Calculated properties

We ran r²SCAN on C49 TiSi2 (Cmcm) and found that its product of λ and the phonons' mean square energy in r2SCAN, with any correction for spin-orbit coupling is 276 meV² and its logarithmic mean energy of the phonons that couple is 32.2 meV.
We ran r²SCAN on Sr2Mg5Ag5 intermetallic (Pmmm, No. 47) and found that its product of λ and the phonons' mean square energy in r2SCAN, with any correction for spin-orbit coupling is 77 meV² and its logarithmic mean energy of the phonons that couple in r2SCAN, with any correction for spin-orbit coupling is 10.8 meV.
When the zirconium boride ZrB (R-3m, No. 166) is calculated with r²SCAN, the product of λ and the phonons' mean square energy in r2SCAN, with any correction for spin-orbit coupling is 242 meV² and the logarithmic mean energy of the phonons that couple is 24.0 meV.
When the thorium lead carbide Th2PbC (R-3m, No. 166) is calculated with Eliashberg theory (on r2SCAN's linear response, with PBEsol's spin-orbit correction), the product of λ and the phonons' mean square energy in r2SCAN, with any correction for spin-orbit coupling is 243 meV² and the logarithmic mean energy of the phonons that couple is 8.0 meV.
When the strontium niobium oxide Sr3Nb4O12 (Im-3, No. 204) is calculated with r²SCAN, the product of λ and the phonons' mean square energy in r2SCAN, with any correction for spin-orbit coupling is 510 meV² and the logarithmic mean energy of the phonons that couple in r2SCAN, with any correction for spin-orbit coupling is 37.3 meV.
When Hf2Sb3Te (Cm) is calculated with Eliashberg theory (on r2SCAN's linear response, with PBEsol's spin-orbit correction), the product of λ and the phonons' mean square energy in r2SCAN, with any correction for spin-orbit coupling is 96 meV² and the logarithmic mean energy of the phonons that couple in r2SCAN, with any correction for spin-orbit coupling is 12.2 meV.
We ran r²SCAN on D023 Al3Zr and found that its product of λ and the phonons' mean square energy in r2SCAN, with any correction for spin-orbit coupling is 161 meV² and its logarithmic mean energy of the phonons that couple in r2SCAN, with any correction for spin-orbit coupling is 26.5 meV.
We ran Eliashberg theory (on r2SCAN's linear response, with PBEsol's spin-orbit correction) on Li2LaAu (Pmmn) and found that its product of λ and the phonons' mean square energy in r2SCAN, with any correction for spin-orbit coupling is 118 meV² and its logarithmic mean energy of the phonons that couple in r2SCAN, with any correction for spin-orbit coupling is 8.5 meV.
We ran r²SCAN on LiSc4Al3 intermetallic (R-3m, No. 166) and found that its product of λ and the phonons' mean square energy in r2SCAN, with any correction for spin-orbit coupling is 170 meV² and its logarithmic mean energy of the phonons that couple in r2SCAN, with any correction for spin-orbit coupling is 21.4 meV.
When the actinium nitride Ac4N3 (R-3m, No. 166) is calculated with Eliashberg theory (on r2SCAN's linear response, with PBEsol's spin-orbit correction), the product of λ and the phonons' mean square energy in r2SCAN, with any correction for spin-orbit coupling is 200 meV² and the logarithmic mean energy of the phonons that couple in r2SCAN, with any correction for spin-orbit coupling is 14.9 meV.
We ran Eliashberg theory (on r2SCAN's linear response, with PBEsol's spin-orbit correction) on Ba3SbO (Pm-3m, No. 221) and found that its product of λ and the phonons' mean square energy in r2SCAN, with any correction for spin-orbit coupling is 73 meV² and its logarithmic mean energy of the phonons that couple in r2SCAN, with any correction for spin-orbit coupling is 9.6 meV.
We ran r²SCAN on the yttrium zirconium nitride Y5ZrN4 (C2/m, No. 12) and found that its product of λ and the phonons' mean square energy in r2SCAN, with any correction for spin-orbit coupling is 384 meV² and its logarithmic mean energy of the phonons that couple in r2SCAN, with any correction for spin-orbit coupling is 27.6 meV.
When the zirconium carbide Zr8C5 (R-3m, No. 166) is calculated with r²SCAN, the product of λ and the phonons' mean square energy in r2SCAN, with any correction for spin-orbit coupling is 351 meV² and the logarithmic mean energy of the phonons that couple is 30.1 meV.
We ran r²SCAN on NiB (Cmcm) and found that its product of λ and the phonons' mean square energy in r2SCAN, with any correction for spin-orbit coupling is 456 meV² and its logarithmic mean energy of the phonons that couple in r2SCAN, with any correction for spin-orbit coupling is 32.4 meV.
We ran Eliashberg theory (on r2SCAN's linear response, with PBEsol's spin-orbit correction) on Sc3SbTe2 (Immm, No. 71) and found that its product of λ and the phonons' mean square energy in r2SCAN, with any correction for spin-orbit coupling is 113 meV² and its logarithmic mean energy of the phonons that couple in r2SCAN, with any correction for spin-orbit coupling is 14.7 meV.
When Sc3Ni3Zn (Cmcm) is calculated with r²SCAN, the product of λ and the phonons' mean square energy in r2SCAN, with any correction for spin-orbit coupling is 124 meV² and the logarithmic mean energy of the phonons that couple is 16.7 meV.
When NiAs-type PtBi (P63/mmc) is calculated with Eliashberg theory (on r2SCAN's linear response, with PBEsol's spin-orbit correction), the product of λ and the phonons' mean square energy in r2SCAN, with any correction for spin-orbit coupling is 47 meV² and the logarithmic mean energy of the phonons that couple in r2SCAN, with any correction for spin-orbit coupling is 7.9 meV.
We ran Eliashberg theory (on r2SCAN's linear response, with PBEsol's spin-orbit correction) on YThN2 (P4/mmm) and found that its product of λ and the phonons' mean square energy in r2SCAN, with any correction for spin-orbit coupling is 476 meV² and its logarithmic mean energy of the phonons that couple is 30.6 meV.
We ran r²SCAN on the titanium zinc germanide TiZn2Ge (P4/mmm, No. 123) and found that its product of λ and the phonons' mean square energy in r2SCAN, with any correction for spin-orbit coupling is 124 meV² and its logarithmic mean energy of the phonons that couple is 21.4 meV.
When Sc4ZnAl3 intermetallic (R-3m, No. 166) is calculated with r²SCAN, the product of λ and the phonons' mean square energy in r2SCAN, with any correction for spin-orbit coupling is 101 meV² and the logarithmic mean energy of the phonons that couple in r2SCAN, with any correction for spin-orbit coupling is 19.3 meV.
When the scandium nitride Sc8N5 (R-3m, No. 166) is calculated with r²SCAN, the product of λ and the phonons' mean square energy in r2SCAN, with any correction for spin-orbit coupling is 495 meV² and the logarithmic mean energy of the phonons that couple in r2SCAN, with any correction for spin-orbit coupling is 33.3 meV.
We ran Eliashberg theory (on r2SCAN's linear response, with PBEsol's spin-orbit correction) on Ti2Pt3 intermetallic (Cmcm, No. 63) and found that its product of λ and the phonons' mean square energy in r2SCAN, with any correction for spin-orbit coupling is 113 meV² and its logarithmic mean energy of the phonons that couple in r2SCAN, with any correction for spin-orbit coupling is 10.6 meV.
We ran r²SCAN on Zr3Cu4Ga4 intermetallic (Immm, No. 71) and found that its product of λ and the phonons' mean square energy in r2SCAN, with any correction for spin-orbit coupling is 75 meV² and its logarithmic mean energy of the phonons that couple in r2SCAN, with any correction for spin-orbit coupling is 12.6 meV.
When the palladium germanide Pd5Ge (C2/m, No. 12) is calculated with r²SCAN, the product of λ and the phonons' mean square energy in r2SCAN, with any correction for spin-orbit coupling is 49 meV² and the logarithmic mean energy of the phonons that couple is 12.7 meV.
We ran r²SCAN on the copper silicide Cu8Si (I4/mmm, No. 139) and found that its product of λ and the phonons' mean square energy in r2SCAN, with any correction for spin-orbit coupling is 113 meV² and its logarithmic mean energy of the phonons that couple in r2SCAN, with any correction for spin-orbit coupling is 17.6 meV.
We ran Eliashberg theory (on r2SCAN's linear response, with PBEsol's spin-orbit correction) on yuanjiangite (SnAu) and found that its product of λ and the phonons' mean square energy in r2SCAN, with any correction for spin-orbit coupling is 43 meV² and its logarithmic mean energy of the phonons that couple in r2SCAN, with any correction for spin-orbit coupling is 6.8 meV.
We ran r²SCAN on Ba2Nb5O9 (P4/mmm) and found that its product of λ and the phonons' mean square energy in r2SCAN, with any correction for spin-orbit coupling is 363 meV², its logarithmic mean energy of the phonons that couple in r2SCAN, with any correction for spin-orbit coupling is 33.3 meV and its thermodynamic critical field at 0 K is 0 mT.
When the tin antimonide SnSb3 (R-3m, No. 166) is calculated with Eliashberg theory (on r2SCAN's linear response, with PBEsol's spin-orbit correction), the product of λ and the phonons' mean square energy in r2SCAN, with any correction for spin-orbit coupling is 52 meV² and the logarithmic mean energy of the phonons that couple is 8.6 meV.
We ran r²SCAN on Ti3PN (Cmcm, No. 63) and found that its product of λ and the phonons' mean square energy in r2SCAN, with any correction for spin-orbit coupling is 411 meV² and its logarithmic mean energy of the phonons that couple in r2SCAN, with any correction for spin-orbit coupling is 31.4 meV.
We ran r²SCAN on rock-salt YAs (Fm-3m) and found that its product of λ and the phonons' mean square energy in r2SCAN, with any correction for spin-orbit coupling is 41 meV² and its logarithmic mean energy of the phonons that couple in r2SCAN, with any correction for spin-orbit coupling is 19.3 meV.
When Hf6CoBi2 intermetallic (P-62m, No. 189) is calculated with Eliashberg theory (on r2SCAN's linear response, with PBEsol's spin-orbit correction), the product of λ and the phonons' mean square energy in r2SCAN, with any correction for spin-orbit coupling is 89 meV² and the logarithmic mean energy of the phonons that couple is 9.1 meV.
We ran Eliashberg theory (on r2SCAN's linear response, with PBEsol's spin-orbit correction) on TaGa2 (Cmcm) and found that its product of λ and the phonons' mean square energy in r2SCAN, with any correction for spin-orbit coupling is 108 meV² and its logarithmic mean energy of the phonons that couple in r2SCAN, with any correction for spin-orbit coupling is 14.5 meV.